## Sc8GeAs5 (I-4), neutral vacancy on the Sc sublattice (V_{Sc}) (site 2 of 2), 28 atoms per supercell, pure elements as reference
r2SCAN results
defect formation energy: 1.41 eV

## Cu6Zn6In (C2/m), neutral vacancy on the Zn sublattice (V_{Zn}) (site 3 of 3), 26 atoms per supercell, pure elements as reference
HSE06 results
remark: doubtful: it includes the strain energy of another functional's geometry
defect formation energy: 0.92 eV

## TiPtSe3Te (P3m1), neutral H interstitial, 24-atom cell, from the pure elements
HSE06+D3(BJ) results
remark: doubtful: it includes the strain energy of another functional's geometry
defect formation energy: 0.83 eV

## ScRhCu2 (P4/mmm), neutral vacancy on the Sc sublattice (V_{Sc}), 32 atoms per supercell, pure elements as reference
r2SCAN results
defect formation energy: 3.27 eV

## SrBi2O6 (P6_3/mcm), neutral vacancy on the O sublattice (V_{O}), 36 atoms per supercell, pure elements as reference
MS0 results
remark: doubtful: it includes the strain energy of another functional's geometry
defect formation energy: 1.73 eV

## Ge3Sb2SeTe5 (Cm), neutral vacancy on the Te sublattice (V_{Te}) (site 5 of 5), 33 atoms per supercell, pure elements as reference
r2SCAN+rVV10 results
defect formation energy: 2.22 eV

## InAlS2 (Pnma), neutral Al on the In site (Al_{In}), 32 atoms per supercell, pure elements as reference
HSE06 results
remark: doubtful: it includes the strain energy of another functional's geometry
defect formation energy: 0.71 eV

## Pb7SeTe6 (I4/mmm), neutral vacancy on the Te sublattice (V_{Te}) (site 3 of 3), 28 atoms per supercell, pure elements as reference
r2SCAN+rVV10 results
defect formation energy: 2.08 eV

## ZrPd6Zn (P4/mmm), neutral vacancy on the Pd sublattice (V_{Pd}) (site 2 of 2), 32 atoms per supercell, pure elements as reference
PBEsol results
defect formation energy: 1.84 eV

## Rb4Fe2S5 (P-1), neutral vacancy on the Fe sublattice (V_{Fe}) (site 2 of 2), 44 atoms per supercell, pure elements as reference
HSE06 results
remark: not the ground state; doubtful: it includes the strain energy of another functional's geometry
defect formation energy: 2.26 eV

## Sr2Au2Ge3 (P2_1/m), neutral native Au interstitial (Au_{i}), 28 atoms per supercell, pure elements as reference
HSE06 results
remark: doubtful: it includes the strain energy of another functional's geometry
defect formation energy: 1.02 eV

## Ba4BiTeO (Cmcm), neutral vacancy on the Ba sublattice (V_{Ba}) (13-fold site), 28 atoms per supercell, pure elements as reference
SOGGA11 results
remark: doubtful: it includes the strain energy of another functional's geometry
defect formation energy: 0.35 eV